[SCAN+rVV10] B3W2 (space group Cmcm) (remark: doubtful: it includes the strain energy of another functional's geometry): E_form = -0.10 eV atom⁻¹
[PET-MAD-S 1.6 (machine-learned potential)] Ag9NTe3 (space group Pm-3m): E_form = 0.25 eV atom⁻¹
[HSE06+D3(BJ)] Ag2TiCl6 (space group R-3): E_form = -1.21 eV atom⁻¹
[HSE06] wurtzite mercury selenide (space group P63mc) (remark: doubtful: it includes the strain energy of another functional's geometry): E_form = -0.31 eV atom⁻¹ [experiment: HgSe (F-43m): formation enthalpy = -43.3 kJ/mol]
[MS2] SrGeF (space group R-3m) (remark: doubtful: it includes the strain energy of another functional's geometry): E_form = -2.17 eV atom⁻¹
[PBEsol] Au2ScSi2Y (space group P3m1): E_form = -0.87 eV atom⁻¹
[RPA@PBEsol] H6MnTi (space group R-3m) (remark: doubtful: it includes the strain energy of another functional's geometry): E_form = 0.22 eV atom⁻¹
[PBEsol+D3] AsPRb2Si (space group Ima2) (remark: doubtful: it includes the strain energy of another functional's geometry): E_form = -0.55 eV atom⁻¹